We ran r2SCAN+rVV10 on C14H12CuN4O4 (#15) and found that its m_e* is 37.00 m_0.
When Rb3LiNp3Se8 (R-3m) is calculated with r2SCAN+rVV10, the Np–Se nearest-neighbor distance is 2.81 Å, the Li–Se nearest-neighbor distance is 2.91 Å and the Rb–Se nearest-neighbor distance is 3.37 Å.
When TiTa3Mo intermetallic (#8) is calculated with r2SCAN, the volume per atom is 17 Å3/atom.
When silver copper gold fluoride (Ag2CuAuF6) (#2) is calculated with r2SCAN, the effective mass of electrons in the [101] direction is 2.2 m_0, the effective mass m_n* for electrons 9° away from [10−1] is 5.5 m_0 and the effective electron mass at 7° to the b* axis is 27 m_0.